DFT results

| Formula | Space group | Case | Functional | Remark | Result |
|---|---|---|---|---|---|
| Ag7Au2 (10-10) | P-62m | 20.6-Å-thick slab | r2SCAN+SOC | - | density of states within about 0.2 eV of the Fermi level 0.250 states/eV per atom |
| Ag2RhCa8 (100) | C2/m | 8.7-Å-thick slab | hybrid DFT (HSE06) | - | density of states within about 0.2 eV of the Fermi level 0.491 states/eV per atom |
| 1T-TiSSe | P3m1 | nanosheet, 2-layer slab | DFT (r2SCAN) | - | density of states within about 0.2 eV of the Fermi level 0.202 states/eV per atom |
| IrRuBaAs2 | - | (100)-cut slab, thickness ≈ 8 Å | MGGAC | - | density of states within about 0.2 eV of the Fermi level 0.508 states/eV per atom |
| W3Nb4 | Cm | - | DFT (PBEsol) | - | density of states within about 0.2 eV of the Fermi level 0.718 states/eV per atom; shear modulus (Hill average) 76.92 GPa; Young's modulus (Hill average) 208.2 GPa; Poisson's ratio (Hill average) 0.353; longitudinal speed of sound in a polycrystal 5.067 km/s; transverse speed of sound in a polycrystal 2.414 km/s |
| rhombohedral samarium oxyfluoride (0001) | - | 12.8-Å-thick slab | DFT (PBEsol) | - | density of states within about 0.2 eV of the Fermi level 2.177 states/eV per atom; spin polarisation near the Fermi level 100 %; largest spin moment on one atom 4.974 μB |
| AlPt2MgBa | I-4m2 | - | DFT (LDA) | - | density of states within about 0.2 eV of the Fermi level 0.444 states/eV per atom |
| MgSc2Sn2 | P4/mbm | (100) surface, 7.4 Å film | v2-sregTM | - | density of states within about 0.2 eV of the Fermi level 0.665 states/eV per atom |
| PtSeTe (11-20) | P3m1 | 5.9-Å-thick slab | r2SCAN+SOC | - | density of states within about 0.2 eV of the Fermi level 0.379 states/eV per atom |
| Al2CuAg3 | - | (110)-cut slab, roughly 9 angstroms thick, using the ordered phase's crystallographic axes, outermost silver atoms replaced by iridium | vdW-DF2 | doubtful | density of states within about 0.2 eV of the Fermi level 0.497 states/eV per atom |
| Ag4Zn5 | - | (100) film, about 8 Å thick ({110} on the underlying cubic axes), with Mg for the outermost Ag | DFT (PBEsol) | doubtful | density of states within about 0.2 eV of the Fermi level 0.334 states/eV per atom |
| Ca6Ba | R-3 | - | DFT (PBEsol) | - | density of states within about 0.2 eV of the Fermi level 1.423 states/eV per atom |
| Al2YbGe2 | - | (0001)-cut slab, thickness ≈ 14 Å | hybrid DFT (HSE06) | doubtful | density of states within about 0.2 eV of the Fermi level 0.073 states/eV per atom |
| RhNb4Ta3 (110) | P4/mmm | 6.9-Å-thick slab | hybrid DFT (HSE06) | - | density of states within about 0.2 eV of the Fermi level 0.985 states/eV per atom |
| GeTe (germanium telluride) | P3m1 | - | DFT (r2SCAN) | - | density of states within about 0.2 eV of the Fermi level 0.109 states/eV per atom |
| GaRh2Ta | P4/mmm | - | r2SCAN+D3(BJ)-ATM+SOC | - | density of states within about 0.2 eV of the Fermi level 0.448 states/eV per atom; mean Fermi velocity 6.365 10⁵ m/s |
| Ni5Si (10-10) | P-62m | 7.3-Å-thick slab | DFT (PBEsol) | - | density of states within about 0.2 eV of the Fermi level 1.833 states/eV per atom |
| CrSb3S8 | R-3m | nanosheet, 1-layer | DFT (r2SCAN) | - | density of states within about 0.2 eV of the Fermi level 0.282 states/eV per atom; spin polarisation near the Fermi level 2.50 %; largest spin moment on one atom 2.562 μB |
| Cu6La2Sr (10-10) | P6/mmm | 19.1-Å-thick slab | hybrid DFT (HSE06) | - | density of states within about 0.2 eV of the Fermi level 0.604 states/eV per atom |
| AlCr2B2 | Cmmm | - | r2SCAN+rVV10 | - | density of states within about 0.2 eV of the Fermi level 0.511 states/eV per atom |
| Cu2Nb (10-11) | P6/mmm | 10.5-Å-thick slab | DFT (r2SCAN) | - | density of states within about 0.2 eV of the Fermi level 0.442 states/eV per atom |
| Zn4Zr5Sc | P4/mmm | - | hybrid DFT (HSE06) | - | density of states within about 0.2 eV of the Fermi level 0.471 states/eV per atom |
| Zr2TiN2 | C2/m | (010) surface, 9.2 Å film | hybrid DFT (HSE06) | - | density of states within about 0.2 eV of the Fermi level 0.308 states/eV per atom |
| Ag3Pd | Pmmn | - | DFT (PBEsol) | - | density of states within about 0.2 eV of the Fermi level 0.259 states/eV per atom |
| Al3PdCo2Zr3 (10-10) | P-62m | 6.0-Å-thick slab | r2SCAN+rVV10 | - | density of states within about 0.2 eV of the Fermi level 0.985 states/eV per atom |
| CuHf2Si4 (001) | Cmcm | 9.1-Å-thick slab | DFT (PBEsol) | - | density of states within about 0.2 eV of the Fermi level 0.449 states/eV per atom |
| AlGa5Co6 (010) | Cmmm | 12.0-Å-thick slab | DFT (PBEsol) | - | density of states within about 0.2 eV of the Fermi level 0.547 states/eV per atom |
| Cu2Ag5 (11-20) | R-3m | 5.6-Å-thick slab | AM05 | - | density of states within about 0.2 eV of the Fermi level 0.344 states/eV per atom |
| CuRh4 (10-11) | R-3m | 4.6-Å-thick slab | hybrid DFT (HSE06) | - | density of states within about 0.2 eV of the Fermi level 0.765 states/eV per atom |
| GaAu2BaSi (100) | P4/nmm | 6.8-Å-thick slab | r2SCAN+SOC | - | density of states within about 0.2 eV of the Fermi level 0.573 states/eV per atom |
| PuSb (plutonium monoantimonide) | Fm-3m | (001)-oriented surface, 6.2-Å-thick slab | WC | - | density of states within about 0.2 eV of the Fermi level 4.908 states/eV per atom; spin polarisation near the Fermi level 96.26 %; largest spin moment on one atom 4.965 μB |
| CuCo6 (001) | C2/m | 7.3-Å-thick slab | PBEsol+SOC | - | density of states within about 0.2 eV of the Fermi level 1.038 states/eV per atom; largest spin moment on one atom 1.796 μB; largest orbital moment on one atom, in size 0.104 μB |